Computed values

## ordered Sc0.5In0.5N (10-10) surface in R-3m, no. 166, 4.7 Å thick film
LDA results
remark: doubtful: it includes the strain energy of another functional's geometry
γ_surf: 2.76 J/m^2

## tiemannite (HgSe), (110) surface plane, 15.5 Å thick film
PBEsol results
remark: doubtful: it includes the strain energy of another functional's geometry
γ_surf: 0.21 J/m^2

## WMo6 (110) surface in C2/m, no. 12, 8.6 Å thick film
PBEsol results
γ_surf: 3.37 J/m^2

## δ′-NbN (10-10) surface in P63/mmc, no. 194, 7.7 Å thick film
PET-MAD-S 1.6 (machine-learned potential) results
γ_surf: 2.34 J/m^2

## WMoN in I41md, (110) surface, 7.5 Å film
WC results
remark: doubtful: it includes the strain energy of another functional's geometry
γ_surf: 2.99 J/m^2

## CoPd (10-10) surface in P-3m1, no. 164, 4.5 Å thick film
r²SCAN results
remark: doubtful: it includes the strain energy of another functional's geometry
γ_surf: 1.71 J/m^2

## InSe (010) surface in Pnnm, no. 58, 11.1 Å thick film
r²SCAN results
remark: doubtful: it includes the strain energy of another functional's geometry
γ_surf: 0.67 J/m^2

## BaSrTiO4 in I4mm, (100) surface, 9.8 Å film
SevenNet-l3i5 (machine-learned potential) results
γ_surf: 0.92 J/m^2

## In3AlGaN2Sb3 in Cm, (010) surface, 6.0 Å film
PET-MAD-S 1.6 (machine-learned potential) results
γ_surf: 0.44 J/m^2

## tetragonal BaO2 in I4/mmm, (001) surface, 13.5 Å film
MACE-MPA-0 (machine-learned potential) results
γ_surf: 0.40 J/m^2

## MnFe2Ni3 (001) surface in P2/m, no. 10, 6.1 Å thick film
PBEsol results
γ_surf: 2.52 J/m^2

## CrSi in P213, (001) surface, 9.2 Å film
PBE results
remark: doubtful
γ_surf: 2.14 J/m^2